Simulation summary

At the PBE+U level, Cs2FeF7 (space group Fm-3m) shows a mass density of 3.83 g/cm3.

According to r2SCAN, monoclinic Li2CO3 has a shear modulus of 27 GPa and a Young's modulus of 70 GPa.

At the r2SCAN level, TaW7H (space group Pmm2) shows a mass density of 18.53 g/cm3, a crystal binding energy relative to isolated atoms of 7.34 eV per atom and a DOS(E_F) of 0.39 per eV per atom.

According to AFQMC on cohesion (with the RPA's size correction), Be2SiON2 (space group Cmc2_1, No. 36) has an E_coh (AFQMC) of 5.98 eV per atom and a fraction of the cohesive energy due to electron correlation of 30 %.

According to HSE06, CoGaS3 (space group Cmc21) has a computed E_g^dir of 1.77 eV.

At the r2SCAN level, LiPaO3 (space group Immm) shows a magnetization M of 0.00 μB per atom.

According to r2SCAN, WReP (space group Pnma) has a formation enthalpy of -0.11 eV per atom.

At the PBE level, Gd2Y4O9 (space group C2/m, No. 12) shows a formation enthalpy of -3.50 eV per atom.

At the HSE06 level, RuAsP (space group Pmn2_1, No. 31) shows a computed VBM–CBM gap of 1.01 eV. As measured, RuAsP (phase not stated) has an optical gap of 0.8 eV (298 K, approximate, sintered powder, diffuse reflectance).

At the r²SCAN+U level, Na2CuFeO4 (space group R-3m) shows a computed E_g^dir of 1.03 eV.

At the r²SCAN+U level, NaCrO2(SO4) (space group Ama2, No. 40) shows a magnetization M of 0.00 μB per atom.

At the r²SCAN+rVV10 level, RbClF2 (space group I4/mcm) shows a mass density of 3.33 g/cm3, an E_hull (compound itself excluded from the hull) of 7 meV/atom and a crystal binding energy relative to isolated atoms of 2.82 eV per atom.

At the r2SCAN level, SrGeN2 (space group I-42d, No. 122) shows a formation enthalpy of -0.71 eV per atom.

According to PBE, SiB4CP4 (space group R3m, No. 160) has a mass density of 2.98 g/cm3, a crystal binding energy relative to isolated atoms of 5.48 eV per atom and a DOS(E_F) of 0.03 per eV per atom.

At the r2SCAN level, CsK2Ag3P2 (space group R-3m, No. 166) shows a volume of 27.7 Å³ per atom.

According to r²SCAN linear response, Monte Carlo, CsFeO2 (space group I-42d, No. 122) has a Néel temperature from linear-response theory of 1071 K.

According to r2SCAN, HfNi3H4 (space group Pmn2_1, No. 31) has a computed VBM–CBM gap of 0.00 eV.

According to r²SCAN+rVV10, K2CrS2 (space group Ibam, No. 72) has a formation enthalpy of -1.14 eV per atom.

At the HSE06 level, Cr4Sb3AsO16 (space group Pmm2, No. 25) shows a lowering of the HSE06 energy gap when all spins are set parallel of 0.25 eV and a HSE06 energy gap of the FM spin configuration of 2.32 eV.

At the r2SCAN level, Ni6SnTeSe (space group I4mm, No. 107) shows a computed VBM–CBM gap of 0.00 eV.

At the r2SCAN level, ZrTiSi (space group P4/nmm, No. 129) shows a volume of 17.7 Å³ per atom.

At the r2SCAN level, Cs2Mn3FeSb4 (space group Cmme, No. 67) shows a site magnetic moment (max.) of 4.10 Bohr magnetons, a magnetization of 0.00 T, a spin polarization ratio at the Fermi energy (absolute value) of 0.0 % and an energy change from FM to the most stable non-FM ordering of -153 meV per magnetic atom.

According to r2SCAN, LuBiO3 (space group P3m1, No. 156) has a formation enthalpy of -2.44 eV per atom.

According to r²SCAN+rVV10, NiCl3 (space group P-1, No. 2) has a computed E_g^dir of 0.44 eV.

According to r²SCAN+U, RbCr2Cl6 (space group I-4, No. 82) has a computed E_g^dir of 0.27 eV.

According to r2SCAN, Nb5B2P (space group I4/mcm) has a magnetization M of 0.00 μB per atom.

At the r²SCANh level, AgF3 (space group R-3c, No. 167) shows a magnetization M of 0.00 μB per atom.

According to r2SCAN, GdAlC (space group Cmcm, No. 63) has a formation enthalpy of -0.44 eV per atom.

At the r2SCAN level, LaRuAsO (space group P4/nmm, No. 129) shows a mass density of 7.54 g/cm3, an E_hull (compound itself excluded from the hull) of -143 meV/atom and a DOS(E_F) of 0.22 per eV per atom.

According to r2SCAN, double perovskite Ca2NiOsO6 has a mass density of 6.27 g/cm3, an E_hull (compound itself excluded from the hull) of -32 meV/atom, a crystal binding energy relative to isolated atoms of 5.49 eV per atom and a DOS(E_F) of 0.20 per eV per atom.

According to a fit to the RPA's screening (on r²SCAN's bands), Ba2PI (space group R-3m, No. 166) has an inverse range of the dielectric screening of 1.15 Å⁻¹.

According to r2SCAN, K2CuPtO4 (space group Cmmm) has a mass density of 6.08 g/cm3, an E_hull (compound itself excluded from the hull) of 23 meV/atom and a crystal binding energy relative to isolated atoms of 3.94 eV per atom.